At the r²SCAN level, ordered Hf0.875Zr0.125O2 (space group I-4m2) shows a calculated electronic band gap of 5.10 eV.
According to r2SCAN+U, the (110) surface of distrontium copper trioxide (space group Immm) has an E_surf of 0.95 J m-2.
According to r²SCAN, Ti7Al3B20 (space group P6/mmm) has a γ (most stable face and termination) of 1.24 J m-2 and a work function ϕ of the energetically favoured termination of the easiest-to-form crystal face of 4.71 eV.
At the r²SCAN level, RbScO2 (space group I-42d) shows a ΔEf of -2.91 eV per atom.